Calculated properties

| Formula | Symmetry | Case | Functional | Remark | Calculated band gap [eV] | experiment |
|---|---|---|---|---|---|---|
| orthorhombic Al2Ga2P3N | Amm2 | superlattice with 1/1 periodicity | PBE+D3(BJ) | - | 0.00 | - |
| CsCl-type KCl | - | - | PBEsol | - | 4.69 | KCl (rock salt, Fm-3m): band gap 8.7 eV (mostly low-temperature values) |
| trigonal AlGaN2 | P3m1 | superlattice with 2/2 periodicity | HSE06@PBE | - | 4.08 | - |
| tetragonal Ga2AsP | P-4m2 | - | GW (G0W0 from PBE) | - | 1.55 | GaP0.5As0.5 (alloy, F-43m): band gap 2.05 eV |
| InGaS2 | - | 2D slab | HSE06@PBE | - | 2.84 | - |
| cubic SrTiO3 | Pm-3m | - | AM05 | - | 1.78 | band gap 3.2 eV (298 K) |
| InS | - | 2D slab, parallel-stacked bilayer, S on top of In | HSE06@PBE | - | 2.09 | - |
| rhombohedral Sr2N | R-3m | - | WC | - | 0.00 | - |
| Hg4TeSSe2 | P3m1 | 1 + 1 superlattice | PBE0 | doubtful: the k-mesh, or the interpolation on it, may be too coarse | 0.74 | - |
| orthorhombic Co2Pd2BiSbAs2 | Pmm2 | superlattice with 1/1 periodicity | WC | - | 0.00 | - |
| trigonal LaYBr3Cl3 | P3 | superlattice with 2/2 periodicity | WC | - | 3.63 | - |
| SnSe2 | - | 2D slab, two monolayers stacked with a 180° twist, selenium above selenium | PBE+D3(BJ) | - | 0.63 | - |
| orthorhombic Sc2In2AlGaN6 | Pmm2 | superlattice with 1/1 periodicity | PBE | - | 1.43 | - |
| Heusler LiAg2Sn | Fm-3m | - | LAK | - | 0.00 | - |
| NiAs-type NiBi | - | - | PBEsol | - | 0.00 | band gap 0 eV (B8_1, a metal, no gap) |
| tetragonal TaAsP | P4/mmm | superlattice with 1/1 periodicity | r2SCAN | - | 0.00 | - |
| GeSc2Se2Te2 | - | 2D slab | HSE06 | - | 0.56 | - |
| trigonal HfSSe | P3m1 | - | HSE06 | - | 1.24 | - |
| C15 ZrV2 | Fd-3m | - | PBEsol | - | 0.00 | band gap 0 eV (a metal, no gap) |
| zinc-blende GaN | - | - | GW (G0W0 from PBE) | - | 2.43 | band gap 3.3 eV (zincblende, 0 K, direct) |
| monoclinic In2AlGaN4 | Cm | superlattice with 1/1 periodicity | rSCAN | - | 1.24 | - |
| In2TeSe | - | 2D slab, 2L, θ = 180°, Se atop Te | HSE06 | - | 1.57 | - |
| trigonal MnNiSTe | P3m1 | - | PBE | doubtful | 0.00 | - |
| WSeTe | - | sheet, two layers, turned 180°, Te over a hollow | LDA | - | 0.85 | - |
| CdF2 | - | sheet, two layers, parallel, F over a deeper F | HSEsol | - | 5.42 | - |
| orthorhombic Ni4SbPAs2 | Pmm2 | superlattice with 1/1 periodicity | PBE | - | 0.00 | - |
| tetragonal CsKAl2F8 | P-4m2 | superlattice with 2/2 periodicity | HSE06@PBE | - | 8.90 | - |
| CrSe2 | - | 2D slab, two monolayers stacked with a 180° twist, selenium above selenium | LDA | - | 0.00 | - |
| TaNbO4F2 | P4/mmm | 1 + 1 superlattice | GW (G0W0 from PBE) | - | 2.47 | - |
| Sb2SeTe2 | - | 2D slab, bilayer, parallel stacking, Te over Te | HSE06@PBE | - | 0.60 | - |
| Si | - | - | WC | - | 0.52 | band gap 1.1 eV (bulk) |
| orthorhombic CsCuS2 | Cmcm | - | HSE06 | - | 1.70 | - |